First-principles data

According to HSE06 ΔSCF, a Hf atom (bonded to 5 O at 1.91 to 2.13 Å; 2.5 Å from the defect's centre; 0.5 Å into the amorphous HfO2 from the interface) at an O vacancy (charge +2; 1.9 Å into the amorphous Al2O3 from the interface) in a stack of amorphous HfO2 on amorphous Al2O3 (remark: atoms' shifts narrowly missed their lab check; one small model of the interface; includes a wider rearrangement of the stack; the frozen core made Hf's shifts 21% too large in test molecules) has a Hf 4f chemical shift from the average binding energy in the bulk-like region of the amorphous HfO2 in the absence of the defect of 0.54 eV. According to HSE06 ΔSCF, a Hf atom (bonded to 7 O at 2.03 to 2.28 Å; 0.2 Å into the amorphous HfO2 from the interface) in a stack of amorphous HfO2 on amorphous InGa3Zn2O8 (remark: atoms' shifts narrowly missed their lab check; one small model of the interface; the frozen core made Hf's shifts 21% too large in test molecules) has a Hf 4f core-electron binding energy shift (ΔCEBE), with the a-HfO2 interior average set to zero of -0.48 eV. At the LAK ΔSCF on r2SCAN geometries level, a Hf atom (bonded to 4 O at 2.00 to 2.04 Å and 1 W at 3.18 Å; 2.5 Å into the amorphous HfO2 from the electrode's outer plane) in a stack of a-HfO2 with W(110) top and bottom electrodes (remark: atoms' shifts narrowly missed their lab check; one small model of the interface; the stack has a lower, rebuilt form; a final state screened by an electron from the metal, up to 1 eV under the poorly screened one; the shift's zero is unsure by a few tenths of an eV; the frozen core made Hf's shifts 21% too large in test molecules) shows a ΔEB(Hf 4f) relative to the a-HfO2 average taken 3–5.5 Å from the metal electrode of -0.99 eV. According to PBEsol ΔSCF on r2SCAN geometries, a Hf atom (bonded to 5 O at 1.97 to 2.29 Å and 1 F at 2.10 Å; bonded to the added F; 3.0 Å into the monoclinic HfO2(010) from the electrode's outer plane) at interstitial F (2.6 Å into the monoclinic HfO2(010) from the electrode's outer plane) in a stack of (010)-oriented monoclinic HfO2 between two (001)-oriented TiN electrodes with O added at an areal density of 3.7 nm⁻² (remark: atoms' shifts narrowly missed their lab check; one small model of the interface; includes a wider rearrangement of the stack; the frozen core made Hf's shifts 21% too large in test molecules) has a Hf 4f binding energy shift with respect to the same atom without the defect of -0.20 eV, an initial-state Hf 4f binding energy shift relative to the same atom in the defect-free structure of -0.32 eV and a final-state (screening) contribution to the Hf 4f binding energy shift relative to the same atom in the defect-free structure of 0.12 eV. According to HSE06 ΔSCF on r2SCAN geometries, the complex formed by an O monovacancy and a F-on-O substitution in monoclinic HfO2 (charge -1, on the O site with 4 Hf at 2.14 to 2.25 Å and the O site with 3 Hf at 2.04 to 2.14 Å, atom: Hf with 5 O at 2.07 to 2.25 Å and 1 F at 2.22 Å, 1.9 Å from the defect) (remark: such values missed their lab check, which had only other elements; the frozen core may make Hf's shifts 10 to 20% too large) has a Hf 4f core-level shift relative to the perfect crystal of -2.39 eV. At the r2SCAN ΔSCF on HSE06 geometries level, a Hf atom (bonded to 6 O at 2.11 to 2.34 Å; 2.0 Å from the defect's centre; 4.0 Å into the orthorhombic Hf0.5Zr0.5O2 from the interface) at an O vacancy (charge 0; 3.0 Å into the orthorhombic Hf0.5Zr0.5O2 from the interface) in a stack of amorphous SiO2 with an orthorhombic Hf0.5Zr0.5O2(100) overlayer (remark: atoms' shifts narrowly missed their lab check; one small model of the interface; the alloy is an ordered stand-in; the frozen core made Hf's shifts 21% too large in test molecules) shows a core-level Hf 4f binding-energy shift (relative to the mean line inside the orthorhombic Hf0.5Zr0.5O2 without the defect) of -0.72 eV. At the PBEsol ΔSCF on r2SCAN geometries level, the complex formed by the H interstitial and a C-on-O substitution in HfZrO4 in #7 (polar orthorhombic phase, Hf and Zr in alternate (001) planes, charge -3, on the O site with 2 Hf at 2.13 to 2.25 Å and 2 Zr at 2.13 to 2.26 Å, atom: Hf with 1 H at 2.03 Å, 1 C at 2.10 Å and 6 O at 2.11 to 2.50 Å, 2.0 Å from the defect) (remark: such values missed their lab check, which had only other elements; the frozen core may make Hf's shifts 10 to 20% too large) shows a Hf 4f core-level shift relative to the perfect crystal of -1.37 eV. According to r2SCAN ΔSCF on HSE06 geometries, a Hf atom (bonded to 7 O at 2.00 to 2.22 Å; 2.6 Å from the defect's centre; 1.5 Å into the monoclinic HfO2 from the interface) at interstitial H (charge +1; 0.4 Å into the amorphous SiO2 from the interface) in a stack of monoclinic HfO2(001) film on an amorphous SiO2 substrate (remark: atoms' shifts narrowly missed their lab check; one small model of the interface; the frozen core made Hf's shifts 21% too large in test molecules) has a Hf 4f core-electron binding energy (CEBE) minus its mean inside the monoclinic HfO2 without the defect of 0.52 eV. At the PBEsol ΔSCF on HSE06+D3(BJ) geometries level, a Hf atom (bonded to 7 O at 2.03 to 2.30 Å; 2.3 Å into the amorphous HfO2 from the interface) in a stack of amorphous HfO2/monolayer MoS2 stack (remark: atoms' shifts narrowly missed their lab check; one small model of the interface; the frozen core made Hf's shifts 21% too large in test molecules) shows a Hf 4f core-electron binding energy shift (ΔCEBE), with the a-HfO2 interior average set to zero of 0.06 eV, an initial-state ΔBE(Hf 4f) vs. mean line in the a-HfO2 interior of 0.12 eV and a screening contribution to the Hf 4f binding energy shift relative to the average in the amorphous HfO2 interior of -0.06 eV. At the r2SCAN ΔSCF on HSE06 geometries level, a Hf atom (bonded to 5 O at 1.89 to 2.17 Å; 2.8 Å into the amorphous Hf0.5Zr0.5O2 from the SiO2/Hf0.5Zr0.5O2 interface nearest the channel's lower face) in a stack of Hf0.5Zr0.5O2/SiO2/Si(001) (remark: atoms' shifts narrowly missed their lab check; one small model of the interface; a final state kept from drawing electrons into an empty level; the frozen core made Hf's shifts 21% too large in test molecules) shows a Hf 4f core-electron binding energy shift (ΔCEBE), with the a-Hf0.5Zr0.5O2 interior average set to zero of 0.01 eV. According to PBEsol ΔSCF on r2SCAN geometries, a Hf atom (bonded to 5 O at 2.05 to 2.15 Å and 1 F at 2.17 Å; bonded to the added F; 3.0 Å into the orthorhombic Hf0.5Zr0.5O2 from the electrode's outer plane that the polarization points towards) at F on O's site (2.0 Å into the orthorhombic Hf0.5Zr0.5O2 from the electrode's outer plane that the polarization points towards) in a stack of orthorhombic Hf0.5Zr0.5O2 between TiN(111) electrodes with 5.6 more O per nm² (remark: atoms' shifts narrowly missed their lab check; one small model of the interface; the oxide has a head-to-head domain wall; without the defect, a final state screened by an electron from the metal, up to 1 eV under the poorly screened one; a final state screened by an electron from the metal, up to 1 eV under the poorly screened one; the frozen core made Hf's shifts 21% too large in test molecules) has a Hf 4f binding energy shift with respect to the same atom without the defect of -0.34 eV, an initial-state Hf 4f binding energy shift relative to the same atom in the defect-free structure of -0.36 eV and a final-state (screening) contribution to the Hf 4f binding energy shift relative to the same atom in the defect-free structure of 0.02 eV. According to HSE06 ΔSCF on r2SCAN geometries, the complex formed by the O self-interstitial and a Hf-on-Si substitution in alpha-quartz SiO2 in #154 (charge -2, atom: Hf with 5 O at 1.96 to 2.07 Å, part of the defect) (remark: such values missed their lab check, which had only other elements; the frozen core may make Hf's shifts 10 to 20% too large) has a Hf 4f core-level shift with respect to Hf_Si in the 0 charge state of -2.37 eV. According to HSE06 ΔSCF, a Hf atom (bonded to 7 O at 2.05 to 2.31 Å; 0.5 Å into the amorphous HfO2 from the interface) in a stack of amorphous HfO2 on amorphous InGaZn4O7 (remark: atoms' shifts narrowly missed their lab check; one small model of the interface; the frozen core made Hf's shifts 21% too large in test molecules) has a Hf 4f core-electron binding energy shift (ΔCEBE), with the a-HfO2 interior average set to zero of -0.27 eV. According to PBEsol ΔSCF on r2SCAN geometries, the complex formed by a Hf-on-In substitution and an Al-on-Ga substitution in InGaZnO4 in #10 (Ga and Zn ordered in rows, charge +1, on the In site with 6 O at 2.17 to 2.23 Å, atom: Hf with 7 O at 2.07 to 2.34 Å, part of the defect) (remark: such values missed their lab check, which had only other elements; the frozen core may make Hf's shifts 10 to 20% too large) has a Hf 4f core-level shift with respect to Hf_Ga in the +1 charge state of 0.36 eV. At the HSE06 ΔSCF level, a Hf atom (bonded to 8 O at 2.03 to 2.81 Å; 3.0 Å into the amorphous HfO2 from the interface) in a stack of HfO2-covered Si(001) (remark: atoms' shifts narrowly missed their lab check; one small model of the interface; the frozen core made Hf's shifts 21% too large in test molecules) shows a Hf 4f core-electron binding energy shift (ΔCEBE), with the a-HfO2 interior average set to zero of 0.01 eV. According to LAK ΔSCF on r2SCAN geometries, a Hf atom (bonded to 6 O at 2.02 to 2.19 Å and 1 Mo at 3.65 Å; 2.0 Å from the defect's centre; 3.1 Å into the monoclinic HfO2(010) from the electrode's outer plane) at an O vacancy (1.9 Å into the monoclinic HfO2(010) from the electrode's outer plane) in a stack of Mo(110)/m-HfO2(010)/Mo(110) stack with 5.6 extra O atoms per nm² (remark: atoms' shifts narrowly missed their lab check; one small model of the interface; the frozen core made Hf's shifts 21% too large in test molecules) has a Hf 4f binding energy shift with respect to the same atom without the defect of -0.17 eV. According to HSE06 ΔSCF, a Hf atom (bonded to 5 O at 1.95 to 2.12 Å; 2.8 Å into the amorphous HfO2 from the interface) in a stack of all-amorphous HfO2-on-InGaZnO4 stack (remark: atoms' shifts narrowly missed their lab check; one small model of the interface; the frozen core made Hf's shifts 21% too large in test molecules) has a Hf 4f core-electron binding energy shift (ΔCEBE), with the a-HfO2 interior average set to zero of -0.15 eV. At the r2SCAN ΔSCF on HSE06 geometries level, a Hf atom (bonded to 8 O at 2.10 to 2.38 Å; 5.0 Å into the amorphous HfO2 from the interface) in a stack of HfO2-covered Ge(001) (remark: atoms' shifts narrowly missed their lab check; one small model of the interface; the frozen core made Hf's shifts 21% too large in test molecules) shows a Hf 4f core-electron binding energy shift (ΔCEBE), with the a-HfO2 interior average set to zero of 0.36 eV. At the HSE06 ΔSCF level, a Hf atom (bonded to 7 O at 2.02 to 2.47 Å; 6.1 Å into the amorphous HfO2 from the interface) in a stack of HfO2/GaAs(001) stack (Ga-terminated substrate) (remark: atoms' shifts narrowly missed their lab check; one small model of the interface; the frozen core made Hf's shifts 21% too large in test molecules) shows a Hf 4f core-electron binding energy shift (ΔCEBE), with the a-HfO2 interior average set to zero of 0.28 eV. According to LAK ΔSCF on r2SCAN geometries, a Hf atom (bonded to 5 O at 2.02 to 2.19 Å, 1 F at 2.14 Å and 1 N at 2.19 Å; bonded to the added F; 2.2 Å into the amorphous HfO2 from the electrode's outer plane) at interstitial F (1.8 Å into the amorphous HfO2 from the electrode's outer plane) in a stack of MIM capacitor with TiN(001) electrodes, amorphous HfO2 and amorphous SiO2 dielectrics and 1.7 added O per nm² (remark: atoms' shifts narrowly missed their lab check; one small model of the interface; includes a wider rearrangement of the stack; without the defect, a final state screened by an electron from the metal, up to 1 eV under the poorly screened one; a final state screened by an electron from the metal, up to 1 eV under the poorly screened one; the frozen core made Hf's shifts 21% too large in test molecules) has a Hf 4f binding energy shift with respect to the same atom without the defect of 0.47 eV. At the r2SCAN ΔSCF level, a Hf atom (bonded to 6 O at 2.00 to 2.23 Å; 3.0 Å into the monoclinic HfO2(010) from the electrode's outer plane) in a stack of monoclinic HfO2(010) between Pt(111) electrodes (remark: atoms' shifts narrowly missed their lab check; one small model of the interface; the shift's zero is unsure by a few tenths of an eV; the frozen core made Hf's shifts 21% too large in test molecules) shows a ΔEB(Hf 4f) relative to the m-HfO2(010) average taken 3–5.5 Å from the metal electrode of -0.32 eV.